{"formula": "orthorhombic antipolar Hf0.5Zr0.5O2 (space group No. 61, Pbca) containing lanthanum on 3.12% and phosphorus on 3.12% of its cation sites", "case": "zero external stress, random alloy modelled by one Hf15Zr15LaPO64 SQS", "xc": "HSE06 on r2SCAN+rVV10 geometries", "remark": "not checked against measurements", "calculated band gap (counting any defect levels) [eV]": 5.29}
{"formula": "gaseous SnCl2(NMe3)", "case": "name: dichloro(trimethylamine)tin", "xc": "binary-encounter-Bethe (BEB) theory on G0W0 levels//ωB97X-D3(BJ)", "remark": "not checked against measurements", "total electron-impact ionization cross section at 70 eV [Å²]": 22.8, "total electron-impact ionization cross section at 100 eV [Å²]": 21.7, "total electron-impact ionization cross section at 200 eV [Å²]": 16.7, "total electron-impact ionization cross section at 500 eV [Å²]": 9.51, "total electron-impact ionization cross section at 1000 eV [Å²]": 5.70}
{"formula": "saddle point for the gas-phase CrO2Cl2 + H2O2 → CrO2(OOH)Cl + HCl protonolysis reaction", "case": "singlet PES", "xc": "ωB97X-D3(BJ)", "magnitude of the imaginary frequency [cm-1]": 219, "Cl-H distance (additional bond between the two reactants) [Å]": 2.12, "Cl-H Mayer bond order (additional bond between the two reactants)": 0.14, "total Hirshfeld charge on the first reactant's atoms [e]": -0.13}
{"formula": "zircon-type ZrSiO4", "case": "Si-site Cu (Cu_Si)", "xc": "DFT-HSE06", "remark": "this method missed its lab check", "highest stable charge [e]": 1, "lowest stable charge [e]": -3}